With r²SCAN, we obtain for an O atom (bonded to 1 In and 2 Ga; 3.49 Å from the defect) at interstitial H (charge -1; as a hydroxyl; nearest metals Ga at 2.3 Å, Ga at 2.6 Å, In at 2.6 Å, Ga at 2.7 Å and In at 2.7 Å) in amorphous In-Ga oxide (In:Ga = 1:1) (remark: not checked against measurements; a learned potential made the glass; metals trap two of the electrons, and in HSE06 such forms are almost never as stable as charge +1; includes a lasting rearrangement of the glass; without the cell's charged background, about 0.2 eV higher per unit of positive charge; with the core hole its sign may differ) an initial-state oxygen 1s core-electron binding energy minus its mean value in the film without defects of -0.35 eV and an initial-state oxygen 1s core-electron binding energy minus that of the same atom without the defect of -0.02 eV.
Calculations on an O atom (bonded to 4 In; 3.29 Å from the defect) at an O vacancy with one H 3.6 Å away (charge -1; as H on metal; the missing O was bonded to 3 In and 1 Zn; the metals nearest to the vacant site are In at 1.7 Å, In at 2.0 Å, In at 2.3 Å, In at 3.5 Å and In at 3.9 Å) in non-crystalline In–Ga–Zn oxide with [In]:[Ga]:[Zn] = 10:1:1 with r²SCAN (remark: not checked against measurements; a learned potential made the glass; it may ionize in a larger cell; metals trap two of the electrons, and in HSE06 such forms are almost never as stable as charge +1; without the cell's charged background, about 0.2 eV higher per unit of positive charge; with the core hole its sign may differ) yield an initial-state oxygen 1s core-electron binding energy minus its mean value in the film without defects of -0.12 eV and an initial-state oxygen 1s core-electron binding energy minus that of the same atom without the defect of -0.10 eV.
With r²SCAN, we obtain for an O atom (bonded to 3 Ga; 3.67 Å from the defect) at an O vacancy (charge +2; the missing O was bonded to 3 Ga; nearest metals Ga at 1.8 Å, Ga at 2.0 Å, Ga at 2.4 Å, Ga at 3.2 Å and Ga at 3.2 Å) in amorphous Ga-Zn-O with Ga:Zn = 5:1 (remark: not checked against measurements; a learned potential made the glass; without the cell's charged background, about 0.2 eV higher per unit of positive charge; with the core hole its sign may differ) an initial-state oxygen 1s core-electron binding energy minus its mean value in the film without defects of 0.47 eV and an initial-state oxygen 1s core-electron binding energy minus that of the same atom without the defect of -0.11 eV.
With r²SCAN, we obtain for an O atom (bonded to 2 In and 1 Ga; 3.29 Å from the defect) at an O vacancy (charge 0; the missing O was bonded to 3 In; nearest metals In at 1.5 Å, In at 2.3 Å, In at 2.8 Å, In at 3.8 Å and In at 3.9 Å) in non-crystalline In–Ga–Zn oxide with [In]:[Ga]:[Zn] = 4:1:1 (remark: not checked against measurements; a learned potential made the glass; includes a lasting rearrangement of the glass; with the core hole its sign may differ) an initial-state oxygen 1s core-electron binding energy minus its mean value in the film without defects of 0.58 eV and an initial-state oxygen 1s core-electron binding energy minus that of the same atom without the defect of 0.23 eV.
With r²SCAN, we obtain for an O atom (bonded to 2 In and 1 Ga; to 2 In, 1 Ga and 1 Zn without the defect; 2.64 Å from the defect) at an O vacancy with one H 3.0 Å away (charge -1; as H on metal; the missing O was bonded to 1 In, 1 Ga and 1 Zn; the metals nearest to the vacant site are Zn at 1.6 Å, In at 2.0 Å, Ga at 2.5 Å, Zn at 3.1 Å and Zn at 3.5 Å) in amorphous InGaZnO4 (cooled at 270 K/ps) (remark: not checked against measurements; a learned potential made the glass; it may ionize in a larger cell; metals trap two of the electrons, and in HSE06 such forms are almost never as stable as charge +1; includes a lasting rearrangement of the glass; without the cell's charged background, about 0.2 eV higher per unit of positive charge; with the core hole its sign may differ) an initial-state oxygen 1s core-electron binding energy minus its mean value in the film without defects of -0.28 eV and an initial-state oxygen 1s core-electron binding energy minus that of the same atom without the defect of -0.34 eV.
With r²SCAN, we obtain for an O atom (bonded to 1 In, 1 Ga and 1 Zn; 3.13 Å from the defect) at an O vacancy holding one H (charge +1; as H on metal; the missing O was bonded to 1 Ga and 2 Zn; nearest metals Ga at 1.9 Å, Zn at 1.9 Å, Zn at 2.5 Å, Ga at 3.3 Å and Zn at 3.4 Å) in amorphous In-Ga-Zn oxide (In:Ga:Zn = 1:1:2) (remark: not checked against measurements; a learned potential made the glass; without the cell's charged background, about 0.2 eV higher per unit of positive charge; with the core hole its sign may differ) an initial-state oxygen 1s core-electron binding energy minus its mean value in the film without defects of 0.14 eV and an initial-state oxygen 1s core-electron binding energy minus that of the same atom without the defect of 0.18 eV.
With r²SCAN, we obtain for an O atom (bonded to 1 In and 2 Ga; 3.72 Å from the defect) at interstitial H (charge -1; as a hydroxyl; nearest metals Ga at 2.3 Å, In at 2.7 Å, In at 2.8 Å, In at 3.1 Å and Ga at 3.2 Å) in amorphous In-Ga-Zn oxide (In:Ga:Zn = 2:3:1) (remark: not checked against measurements; a learned potential made the glass; it may ionize in a larger cell; metals trap two of the electrons, and in HSE06 such forms are almost never as stable as charge +1; without the cell's charged background, about 0.2 eV higher per unit of positive charge; with the core hole its sign may differ) an initial-state oxygen 1s core-electron binding energy minus its mean value in the film without defects of 0.30 eV and an initial-state oxygen 1s core-electron binding energy minus that of the same atom without the defect of 0.36 eV.
Calculations on an O atom (bonded to 3 In and 1 Ga; 3.12 Å from the defect) at an O vacancy holding one H (charge +1; as H on metal; the missing O was bonded to 2 In and 2 Zn; nearest metals Zn at 1.7 Å, Zn at 1.8 Å, In at 2.5 Å, In at 2.7 Å and Zn at 3.6 Å) in non-crystalline In–Ga–Zn oxide with [In]:[Ga]:[Zn] = 3:1:1 with r²SCAN (remark: not checked against measurements; a learned potential made the glass; without the cell's charged background, about 0.2 eV higher per unit of positive charge; with the core hole its sign may differ) yield an initial-state oxygen 1s core-electron binding energy minus its mean value in the film without defects of -0.07 eV and an initial-state oxygen 1s core-electron binding energy minus that of the same atom without the defect of 0.19 eV.
With r²SCAN, we obtain for an O atom (bonded to 3 Ga; 2.90 Å from the defect) at interstitial H (charge -1; as a hydroxyl; nearest metals Ga at 2.5 Å, Ga at 2.6 Å, Ga at 3.1 Å, Ga at 3.1 Å and Ga at 3.2 Å) in Ga2O3 with an amorphous structure (remark: not checked against measurements; a learned potential made the glass; metals trap two of the electrons; includes a lasting rearrangement of the glass; without the cell's charged background, about 0.2 eV higher per unit of positive charge; with the core hole its sign may differ) an initial-state oxygen 1s core-electron binding energy minus its mean value in the film without defects of -0.04 eV and an initial-state oxygen 1s core-electron binding energy minus that of the same atom without the defect of 0.08 eV.
Calculations on an O atom (bonded to 2 Ga and 1 Zn; to 3 Ga without the defect; 3.63 Å from the defect) at interstitial H (charge -1; as a hydroxyl; nearest metals Ga at 2.4 Å, Zn at 2.5 Å, Ga at 2.7 Å, Zn at 2.8 Å and Ga at 2.9 Å) in amorphous Ga-Zn-O with Ga:Zn = 2:1 with r²SCAN (remark: not checked against measurements; a learned potential made the glass; metals trap two of the electrons; includes a lasting rearrangement of the glass; without the cell's charged background, about 0.2 eV higher per unit of positive charge; with the core hole its sign may differ) yield an initial-state oxygen 1s core-electron binding energy minus its mean value in the film without defects of -0.29 eV and an initial-state oxygen 1s core-electron binding energy minus that of the same atom without the defect of -0.53 eV.
Calculations on an O atom (bonded to 3 In and 1 Zn; 2.94 Å from the defect) at an O vacancy (charge +2; the missing O was bonded to 3 In; nearest metals In at 2.1 Å, In at 2.5 Å, In at 2.8 Å, Zn at 3.0 Å and Zn at 3.3 Å) in amorphous In-Zn-O with In:Zn = 2:1 with r²SCAN (remark: not checked against measurements; a learned potential made the glass; includes a lasting rearrangement of the glass; without the cell's charged background, about 0.2 eV higher per unit of positive charge; with the core hole its sign may differ) yield an initial-state oxygen 1s core-electron binding energy minus its mean value in the film without defects of 0.74 eV and an initial-state oxygen 1s core-electron binding energy minus that of the same atom without the defect of 0.13 eV.
With r²SCAN, we obtain for an O atom (bonded to 1 In, 1 Ga and 1 Zn; 2.66 Å from the defect) at an O vacancy (charge +2; the missing O was bonded to 2 Ga and 1 Zn; nearest metals Zn at 2.0 Å, Ga at 2.4 Å, Ga at 3.0 Å, Zn at 3.5 Å and In at 3.6 Å) in non-crystalline In–Ga–Zn oxide with [In]:[Ga]:[Zn] = 1:4:1 (remark: not checked against measurements; a learned potential made the glass; without the cell's charged background, about 0.2 eV higher per unit of positive charge; with the core hole its sign may differ) an initial-state oxygen 1s core-electron binding energy minus its mean value in the film without defects of -0.58 eV and an initial-state oxygen 1s core-electron binding energy minus that of the same atom without the defect of 0.19 eV.
Calculations on an O atom (bonded to 4 Zn; 3.06 Å from the defect) at an O vacancy holding one H (charge -1; as H on metal; the missing O was bonded to 4 Zn; nearest metals Zn at 1.6 Å, Zn at 1.8 Å, Zn at 1.8 Å, Zn at 2.5 Å and Zn at 3.4 Å) in amorphous Ga-Zn-O with Ga:Zn = 1:5 with r²SCAN (remark: not checked against measurements; a learned potential made the glass; metals trap two of the electrons, and in HSE06 such forms are almost never as stable as charge +1; without the cell's charged background, about 0.2 eV higher per unit of positive charge; with the core hole its sign may differ) yield an initial-state oxygen 1s core-electron binding energy minus its mean value in the film without defects of 0.24 eV and an initial-state oxygen 1s core-electron binding energy minus that of the same atom without the defect of -0.03 eV.
Calculations on an O atom (bonded to 3 In; 2.83 Å from the defect) at an O vacancy (charge 0; the missing O was bonded to 4 In; nearest metals In at 1.9 Å, In at 2.0 Å, In at 2.4 Å, In at 2.5 Å and In at 3.6 Å) in In2O3 with an amorphous structure with r²SCAN (remark: not checked against measurements; a learned potential made the glass; it may ionize in a larger cell; with the core hole its sign may differ) yield an initial-state oxygen 1s core-electron binding energy minus its mean value in the film without defects of -0.04 eV and an initial-state oxygen 1s core-electron binding energy minus that of the same atom without the defect of 0.08 eV.
Calculations on an O atom (bonded to 3 In; 3.36 Å from the defect) at an O vacancy holding one H (charge +1; as H on metal; the missing O was bonded to 3 In; nearest metals In at 1.9 Å, In at 2.1 Å, In at 2.3 Å, In at 3.1 Å and Ga at 3.3 Å) in non-crystalline In–Ga–Zn oxide with [In]:[Ga]:[Zn] = 2:1:1 with r²SCAN (remark: not checked against measurements; a learned potential made the glass; without the cell's charged background, about 0.2 eV higher per unit of positive charge; with the core hole its sign may differ) yield an initial-state oxygen 1s core-electron binding energy minus its mean value in the film without defects of -0.71 eV and an initial-state oxygen 1s core-electron binding energy minus that of the same atom without the defect of 0.19 eV.
With r²SCAN, we obtain for an O atom (bonded to 4 Zn; 3.75 Å from the defect) at an O vacancy (charge 0; the missing O was bonded to 3 Ga; nearest metals Ga at 1.5 Å, Ga at 1.9 Å, Ga at 2.1 Å, Zn at 3.2 Å and Zn at 3.6 Å) in amorphous Ga-Zn-O with Ga:Zn = 1:1 (remark: not checked against measurements; a learned potential made the glass; includes a lasting rearrangement of the glass; with the core hole its sign may differ) an initial-state oxygen 1s core-electron binding energy minus its mean value in the film without defects of -0.17 eV and an initial-state oxygen 1s core-electron binding energy minus that of the same atom without the defect of -0.03 eV.
Calculations on an O atom (bonded to 1 In and 2 Ga; 3.91 Å from the defect) at an O vacancy (charge +2; the missing O was bonded to 2 In and 1 Ga; nearest metals Ga at 2.0 Å, In at 2.1 Å, In at 2.5 Å, In at 3.0 Å and In at 3.2 Å) in amorphous In-Ga-O with In:Ga = 1:2 with r²SCAN (remark: not checked against measurements; a learned potential made the glass; without the cell's charged background, about 0.2 eV higher per unit of positive charge; with the core hole its sign may differ) yield an initial-state oxygen 1s core-electron binding energy minus its mean value in the film without defects of -0.07 eV and an initial-state oxygen 1s core-electron binding energy minus that of the same atom without the defect of -0.02 eV.
Calculations on an O atom (bonded to 1 In and 2 Zn; 3.93 Å from the defect) at an O vacancy with one H 3.4 Å away (charge -1; as H on metal; the missing O was bonded to 4 Zn; the metals nearest to the vacant site are In at 1.8 Å, Zn at 1.9 Å, Zn at 1.9 Å, Zn at 2.7 Å and Zn at 3.1 Å) in amorphous In-Zn-O with In:Zn = 1:3 with r²SCAN (remark: not checked against measurements; a learned potential made the glass; it may ionize in a larger cell; metals trap two of the electrons, and in HSE06 such forms are almost never as stable as charge +1; without the cell's charged background, about 0.2 eV higher per unit of positive charge; with the core hole its sign may differ) yield an initial-state oxygen 1s core-electron binding energy minus its mean value in the film without defects of -0.34 eV and an initial-state oxygen 1s core-electron binding energy minus that of the same atom without the defect of -0.06 eV.
With r²SCAN, we obtain for an O atom (bonded to 4 Zn; 2.85 Å from the defect) at an O vacancy holding one H (charge -1; as H on metal; the missing O was bonded to 1 Ga and 3 Zn; nearest metals Zn at 1.3 Å, Ga at 1.7 Å, Zn at 2.0 Å, Zn at 2.1 Å and Zn at 3.2 Å) in amorphous Ga-Zn oxide (Ga:Zn = 1:2) (remark: not checked against measurements; a learned potential made the glass; it may ionize in a larger cell; metals trap two of the electrons, and in HSE06 such forms are almost never as stable as charge +1; without the cell's charged background, about 0.2 eV higher per unit of positive charge; with the core hole its sign may differ) an initial-state oxygen 1s core-electron binding energy minus its mean value in the film without defects of -0.20 eV and an initial-state oxygen 1s core-electron binding energy minus that of the same atom without the defect of 0.15 eV.
Calculations on an O atom (bonded to 1 In and 3 Zn; 3.05 Å from the defect) at interstitial H (charge -1; as H on metal; nearest metals Zn at 1.6 Å, In at 1.9 Å, Zn at 2.2 Å, In at 3.2 Å and In at 3.2 Å) in amorphous In-Zn-O with In:Zn = 1:1 with r²SCAN (remark: not checked against measurements; a learned potential made the glass; usually not the lowest form at this charge; without the cell's charged background, about 0.2 eV higher per unit of positive charge; with the core hole its sign may differ) yield an initial-state oxygen 1s core-electron binding energy minus its mean value in the film without defects of 0.21 eV and an initial-state oxygen 1s core-electron binding energy minus that of the same atom without the defect of -0.08 eV.
Calculations on an O atom (bonded to 2 In and 1 Zn; 2.95 Å from the defect) at an O vacancy holding two H (charge +2; as one H on metal and a hydroxyl; the missing O was bonded to 2 In, 1 Ga and 1 Zn; nearest metals Zn at 2.0 Å, In at 2.2 Å, In at 2.3 Å, Ga at 2.5 Å and In at 3.4 Å) in amorphous In-Ga-Zn oxide (In:Ga:Zn = 1:2:1) with r²SCAN (remark: not checked against measurements; a learned potential made the glass; without the cell's charged background, about 0.2 eV higher per unit of positive charge; with the core hole its sign may differ) yield an initial-state oxygen 1s core-electron binding energy minus its mean value in the film without defects of -0.25 eV and an initial-state oxygen 1s core-electron binding energy minus that of the same atom without the defect of 0.39 eV.
Calculations on an O atom (bonded to 3 Ga; 3.85 Å from the defect) at interstitial H (charge -1; as a hydroxyl; nearest metals Ga at 2.5 Å, Ga at 2.5 Å, Ga at 2.6 Å, Ga at 2.6 Å and Ga at 3.0 Å) in amorphous In-Ga-O with In:Ga = 1:5 with r²SCAN (remark: not checked against measurements; a learned potential made the glass; metals trap two of the electrons, and in HSE06 such forms are almost never as stable as charge +1; without the cell's charged background, about 0.2 eV higher per unit of positive charge; with the core hole its sign may differ) yield an initial-state oxygen 1s core-electron binding energy minus its mean value in the film without defects of 0.37 eV and an initial-state oxygen 1s core-electron binding energy minus that of the same atom without the defect of 0.09 eV.
Calculations on an O atom (bonded to 2 In and 2 Zn; 3.71 Å from the defect) at an O vacancy (charge +2; the missing O was bonded to 2 In and 2 Zn; nearest metals Zn at 1.7 Å, In at 2.2 Å, In at 2.3 Å, Zn at 2.9 Å and Zn at 3.2 Å) in amorphous In-Zn-O with In:Zn = 1:2 with r²SCAN (remark: not checked against measurements; a learned potential made the glass; without the cell's charged background, about 0.2 eV higher per unit of positive charge; with the core hole its sign may differ) yield an initial-state oxygen 1s core-electron binding energy minus its mean value in the film without defects of 0.53 eV and an initial-state oxygen 1s core-electron binding energy minus that of the same atom without the defect of -0.06 eV.
Calculations on an O atom (bonded to 3 In and 1 Ga; 3.90 Å from the defect) at an O vacancy with one H 2.4 Å away (charge -1; as H on metal; the missing O was bonded to 1 In and 2 Zn; the metals nearest to the vacant site are Zn at 1.5 Å, Zn at 1.6 Å, In at 2.4 Å, Zn at 2.8 Å and Zn at 2.9 Å) in amorphous In-Ga-Zn oxide (In:Ga:Zn = 5:1:6) with r²SCAN (remark: not checked against measurements; a learned potential made the glass; it may ionize in a larger cell; metals trap two of the electrons, and in HSE06 such forms are almost never as stable as charge +1; without the cell's charged background, about 0.2 eV higher per unit of positive charge; with the core hole its sign may differ) yield an initial-state oxygen 1s core-electron binding energy minus its mean value in the film without defects of 0.11 eV and an initial-state oxygen 1s core-electron binding energy minus that of the same atom without the defect of -0.07 eV.
Calculations on an O atom (bonded to 1 In, 1 Ga and 1 Zn; 3.01 Å from the defect) at interstitial H (charge -1; as a hydroxyl; nearest metals Ga at 2.3 Å, Ga at 2.5 Å, Ga at 2.6 Å, Zn at 2.6 Å and In at 2.6 Å) in non-crystalline In–Ga–Zn oxide with [In]:[Ga]:[Zn] = 2:1:2 with r²SCAN (remark: not checked against measurements; a learned potential made the glass; metals trap two of the electrons, and in HSE06 such forms are almost never as stable as charge +1; includes a lasting rearrangement of the glass; without the cell's charged background, about 0.2 eV higher per unit of positive charge; with the core hole its sign may differ) yield an initial-state oxygen 1s core-electron binding energy minus its mean value in the film without defects of -0.49 eV and an initial-state oxygen 1s core-electron binding energy minus that of the same atom without the defect of -0.22 eV.
With r²SCAN, we obtain for an O atom (bonded to 3 In and 1 Zn; 2.47 Å from the defect) at an O vacancy with one H 3.6 Å away (charge -1; as H on metal; the missing O was bonded to 3 In and 1 Ga; the metals nearest to the vacant site are Zn at 1.5 Å, Ga at 1.6 Å, In at 2.5 Å, Zn at 2.8 Å and Zn at 3.5 Å) in non-crystalline In–Ga–Zn oxide with [In]:[Ga]:[Zn] = 3:1:2 (remark: not checked against measurements; a learned potential made the glass; it may ionize in a larger cell; metals trap two of the electrons, and in HSE06 such forms are almost never as stable as charge +1; without the cell's charged background, about 0.2 eV higher per unit of positive charge; with the core hole its sign may differ) an initial-state oxygen 1s core-electron binding energy minus its mean value in the film without defects of -0.15 eV and an initial-state oxygen 1s core-electron binding energy minus that of the same atom without the defect of -0.36 eV.
With r²SCAN, we obtain for an O atom (bonded to 2 In and 1 Ga; 3.01 Å from the defect) at interstitial H (charge +1; as a hydroxyl; nearest metals Ga at 2.4 Å, In at 2.5 Å, In at 2.8 Å, In at 2.9 Å and In at 3.0 Å) in amorphous In-Ga-Zn oxide (In:Ga:Zn = 3:2:1) (remark: not checked against measurements; a learned potential made the glass; without the cell's charged background, about 0.2 eV higher per unit of positive charge; with the core hole its sign may differ) an initial-state oxygen 1s core-electron binding energy minus its mean value in the film without defects of 0.24 eV and an initial-state oxygen 1s core-electron binding energy minus that of the same atom without the defect of 0.04 eV.
Calculations on an O atom (bonded to 4 Zn; 3.44 Å from the defect) at interstitial H (charge +1; as a hydroxyl; nearest metals Zn at 2.4 Å, Zn at 2.4 Å, Zn at 2.5 Å, Zn at 2.6 Å and Zn at 2.7 Å) in amorphous In-Zn-O with In:Zn = 1:5 with r²SCAN (remark: not checked against measurements; a learned potential made the glass; includes a lasting rearrangement of the glass; without the cell's charged background, about 0.2 eV higher per unit of positive charge; with the core hole its sign may differ) yield an initial-state oxygen 1s core-electron binding energy minus its mean value in the film without defects of -0.04 eV and an initial-state oxygen 1s core-electron binding energy minus that of the same atom without the defect of -0.13 eV.
Calculations on an O atom (bonded to 3 In and 1 Zn; 3.03 Å from the defect) at an O vacancy holding one H (charge +1; as H on metal; the missing O was bonded to 2 In and 2 Zn; nearest metals Zn at 1.9 Å, In at 2.2 Å, In at 2.3 Å, Zn at 2.7 Å and In at 3.8 Å) in amorphous In-Zn-O with In:Zn = 5:1 with r²SCAN (remark: not checked against measurements; a learned potential made the glass; without the cell's charged background, about 0.2 eV higher per unit of positive charge; with the core hole its sign may differ) yield an initial-state oxygen 1s core-electron binding energy minus its mean value in the film without defects of 0.11 eV and an initial-state oxygen 1s core-electron binding energy minus that of the same atom without the defect of -0.04 eV.
With r²SCAN, we obtain for an O atom (bonded to 1 Ga and 2 Zn; 3.59 Å from the defect) at an O vacancy holding two H (charge +2; as one H on metal and a hydroxyl; the missing O was bonded to 3 In and 1 Zn; nearest metals In at 2.2 Å, In at 2.4 Å, Zn at 2.5 Å, In at 3.1 Å and In at 3.2 Å) in non-crystalline In–Ga–Zn oxide with [In]:[Ga]:[Zn] = 1:3:6 (remark: not checked against measurements; a learned potential made the glass; without the cell's charged background, about 0.2 eV higher per unit of positive charge; with the core hole its sign may differ) an initial-state oxygen 1s core-electron binding energy minus its mean value in the film without defects of -0.16 eV and an initial-state oxygen 1s core-electron binding energy minus that of the same atom without the defect of 0.22 eV.